First-principles data

## WMoNaCs₃O₈ (space group P3m1), +0.5% equibiaxial strain in (0001)
vdW-DF3-opt1 results
strain-induced change in total energy: 0.024 meV/atom
average in-plane normal stress (+ tensile, − compressive): 0.338 GPa

## cubic Na3Sb (space group Fm-3m), +2.25% biaxial strain in the (001) plane, other dimensions held
r2SCAN results
strain-induced change in total energy: 3.095 meV/atom
average in-plane normal stress (+ tensile, − compressive): 0.929 GPa

## Zr3S2Se4 (space group P-3m1), +1% biaxial strain in the (0001) plane
LDA results
strain-induced change in total energy: 2.086 meV/atom
average in-plane normal stress (+ tensile, − compressive): 1.467 GPa

## Sn₄PtIr (space group P4/mmm), -0.8% equibiaxial strain in (001)
PBEsol results
strain-induced change in total energy: 0.835 meV/atom
average in-plane normal stress (+ tensile, − compressive): -1.070 GPa

## Ga₂Rb₂SiGe (space group P6̄m2), +3% equibiaxial strain in (0001)
SCAN results
strain-induced change in total energy: 17.73 meV/atom
average in-plane normal stress (+ tensile, − compressive): 2.923 GPa

## CaC2-type strontium dicarbide, -0.5% equibiaxial strain in (100)
r2SCAN results
strain-induced change in total energy: 0.467 meV/atom
average in-plane normal stress (+ tensile, − compressive): -0.719 GPa

## LaCsTe₂ (space group R3m), under uniaxial strain of +1.2% in the [112̄0] direction
r2SCAN results
strain-induced change in total energy: 0.655 meV/atom
uniaxial stress (tension positive): 0.395 GPa

## Ta₂Ba₂O₇ (space group Imma), +1.2% shear deformation between [001] and [010]
r2SCAN results
strain-induced change in total energy: 0.670 meV/atom
shear component of the stress tensor: 1.207 GPa

## niobium diphosphide (space group C2/m), +1% (001) biaxial strain, out-of-plane dimension fixed
HSE06 results
strain-induced change in total energy: 4.031 meV/atom
average in-plane normal stress (+ tensile, − compressive): 4.079 GPa

## HfSr₂O₄ (space group Pbam), -1.5% equibiaxial strain in (001)
r2SCAN results
strain-induced change in total energy: 5.341 meV/atom
average in-plane normal stress (+ tensile, − compressive): -3.914 GPa

## InAlB2N4 (space group Pm), -1.5% uniaxial strain along [001]
PBEsol results
strain-induced change in total energy: 2.625 meV/atom
uniaxial stress (tension positive): -6.026 GPa

## Zn₂CdMg₂O₅ (space group R3̄m), under uniaxial strain of -0.75% in the [11̄00] direction
PET-MAD-S 1.6 (machine-learned potential) results
strain-induced change in total energy: 0.376 meV/atom
uniaxial stress (tension positive): -1.624 GPa